[TASK] O vacancy with added NH near the interface of SiO2 on relaxed Si0.25Ge0.75(001), 0.0 Å deep in a-SiO2, measured from interface 1 (remark: one site in one model; shallow levels aren't counted): charge state stable throughout the band gap of Si0.25Ge0.75 = 0.00 e